Calculated properties

With r2SCAN on r2SCAN+rVV10 geometries, we obtain for a surface W atom (bonded to 10 W, and to C of the adsorbate; level with the adsorbate-free surface's top heavy atom; one of 2 alike) beside reacted Mo(CO)6 (split into C5MoO5 (on W) and CO (on W)) on bare W(110) (coverage 0.88 per nm²) (remark: other products may be lower) a ground-state Bader charge of W of 0.07 e and a Bader atomic charge q(W) in the core-hole final state, hole charge counted of -0.50 e.

Calculations on W on Ta's site in TaSi2 [P6222] with r2SCAN meta-GGA yield a QTAIM atomic charge q(W) of 0.20 e, a μ(W) of 0.0 μB, a V_rel of -3.2 Å³, a nearest W–Si separation of 2.58 Å and a nearest W–Ta separation of 3.25 Å.